DFT results

Within harmonic transition-state theory on optB88-vdW//rev-vdW-DF2, the reaction Ru(dmpd)2* → Ru(CH3C(CH2)CHC(CH2)CH2)(dmpd)* + H* on Ru(10-15) precovered with 5.9 CO per nm² (1.69 nm² cell, dmpd: 2,4-dimethylpentadienyl) (remark: the same calculation in rev-vdW-DF2 missed its lab check on clean surfaces' barriers; any barrier to entering the layer is left out; may be too fast, as any rise to the separated fragments isn't counted) is found to have a log10 of the reactive sticking probability at 300 °C, assuming no blocking by the layer of 0.0.